crystal	symmetry	functional	net magnetic moment μ [Bohr magnetons per atom]
tetragonal lithium thallium manganese iodide (LiTlMnI4)	I-4	r²SCAN+U+rVV10	0.00
cubic potassium lithium zinc fluoride (K2LiZnF6)	Fm-3m	r2SCAN	0.10